First-principles data

Within r2SCAN meta-GGA, the (111) face of Hf2Ge (I4/mcm, no. 140) is found to have a surface energy of 2.2 J m-2.
The (10-10) face of RuIr2Si2 (P-3m1, no. 164) was studied in r2SCAN meta-GGA, where its surface energy equals 2.3 J m-2.
Within r²SCAN+rVV10, the (11-26) face of BiScS3 (R3c, no. 161) is found to have a surface energy of 0.7 J m-2.
Within r2SCAN meta-GGA, the (102) surface of Tl3ScSe3 (P21/m) is found to have a surface energy of 0.1 J m-2.
The (102) face of Fe6CoSi (P4/mmm, no. 123) was studied in r2SCAN meta-GGA, where its surface energy equals 2.6 J m-2.
The (013) face of HfPtSi (Pnma, no. 62) was studied in r2SCAN meta-GGA, where its surface energy equals 2.2 J m-2.
Within r2SCAN meta-GGA, the (10-10) surface of Hf3Ru3GeSb2 (P-62m) is found to have a surface energy of 1.6 J m-2.
Within r2SCAN meta-GGA, the (100) surface of La2Rh4In3 (Cmce) is found to have a surface energy of 1.2 J m-2.
The (32-51) face of Pd12Cu6Ga (R-3, no. 148) was studied in r2SCAN meta-GGA, where its surface energy equals 1.5 J m-2.
The (100) face of SnIrSe (P21/c, no. 14) was studied in r²SCAN+rVV10, where its surface energy equals 1.3 J m-2.
Within r²SCAN+rVV10, the (02-21) face of K3Bi2I6Br3 (P-3m1, no. 164) (remark: perhaps lowered by a distortion) is found to have a surface energy of 0.1 J m-2.
Within RPBE, the (010) face of SrPd5Sn3 (Cmcm, no. 63) is found to have a surface energy of 0.7 J m-2.
The (40-1) face of Zn2Ge2AsP3 (C2, no. 5) was studied in r2SCAN meta-GGA, where its surface energy equals 0.9 J m-2.
The (121) surface of MnNi4 (I4/m) was studied in r2SCAN meta-GGA, where its surface energy equals 2.0 J m-2.
Within r2SCAN meta-GGA, the (100) face of Li2SnSeS2 (Cmc21, no. 36) is found to have a surface energy of 0.3 J m-2.
Within r2SCAN meta-GGA, the (01-12) face of Cr2Mn3Ga (P-3m1, no. 164) is found to have a surface energy of 1.5 J m-2.
The (01-12) face of ErBiO3 (R3c, no. 161) was studied in r²SCAN+rVV10, where its surface energy equals 0.9 J m-2.
The (120) face of Y15TiO16(O2)8 (Cm, no. 8) was studied in r2SCAN meta-GGA (remark: may be polar), where its surface energy equals 0.8 J m-2.
The (011) surface of LaGaTe2 (P21/m) was studied in r²SCAN+rVV10, where its surface energy equals 0.6 J m-2.
Within r2SCAN meta-GGA, the (120) face of LuTiTaO6 (P21/c, no. 14) is found to have a surface energy of 1.3 J m-2.
Within r2SCAN meta-GGA, the (110) face of CsCl-type YRh is found to have a surface energy of 1.4 J m-2.
The (130) surface of SrMg5Ge2 (Immm) was studied in DFT-LDA, where its surface energy equals 0.8 J m-2.
The (40-1) face of Co2PdNb4S12 (C2/m, no. 12) (non-spin-polarized) was studied in r2SCAN meta-GGA, where its surface energy equals 0.1 J m-2.
The (112) face of Be15Sn16CP32 (P-4, no. 81) was studied in r2SCAN meta-GGA, where its surface energy equals 0.8 J m-2.
The (11-20) face of Ti2NbMo2 (R-3m, no. 166) was studied in r2SCAN meta-GGA, where its surface energy equals 2.4 J m-2.
The (110) surface of Cu2HgSiSe3S (Cm) was studied in r2SCAN meta-GGA, where its surface energy equals 0.4 J m-2.
The (10-12) face of Ni2Ga (P63/mmc, no. 194) (non-spin-polarized) was studied in r2SCAN meta-GGA, where its surface energy equals 1.8 J m-2.
The (11-20) surface of Cu4ZnAl5 (P-3m1) was studied in r2SCAN meta-GGA, where its surface energy equals 1.2 J m-2.
The (104) face of Sc3MgAg4 (P4/mmm, no. 123) was studied in r2SCAN meta-GGA, where its surface energy equals 1.2 J m-2.
The (107) surface of Ta2Mo3 (I4/mmm) was studied in r²SCAN+rVV10, where its surface energy equals 3.5 J m-2.
The (-1101) face of Y7InCr8Te8O48 (P-1, no. 2) was studied in r²SCAN+U (remark: may be polar), where its surface energy equals 1.3 J m-2.
Within r2SCAN meta-GGA, the (010) surface of BaTa2O6 (Pbam) is found to have a surface energy of 0.9 J m-2.